Calculated properties

Cu-for-Ni substitution at the (101) twin boundary of MnP-structure NiSi, number of solute atoms per unit GB area = 0.99 nm⁻²
functional: DFT-PBEsol
remark: not checked against measurements; a lower structure may exist
E_seg (best site, relative to the matching site in bulk NiSi, negative if bound): -0.45 eV